Calculated properties

Task: estimate the PET-OMat-S (machine-learned potential) result for MoPd4Au3 (I4/mmm).
Answer: bulk elastic modulus 162 GPa

Q: What does MACE-MPA-0+D3(BJ) (machine-learned potential) give for K3ClBr2 (P-3m1)?
A: The C44 is 12.69 GPa, the Poisson's ratio from the Hill-averaged bulk and shear moduli is 0.278, the longitudinal wave velocity of the polycrystalline aggregate is 3.345 km/s, the aggregate shear-wave velocity V$_S$ is 1.854 km/s and the Debye temperature from elastic wave velocities is 190.0 K.

Task: estimate the r2SCAN0 result for Ag1 Mg1 Sc1 Se3 (No. 8) (constrained to the MgAgGaSe$_3$ lattice).
Answer: computed lowest direct bandgap 3.678 eV

Task: estimate the rev-vdW-DF2 result for In2 S1 Se1 Te1 (No. 6).
Answer: computed lowest direct bandgap 0.195 eV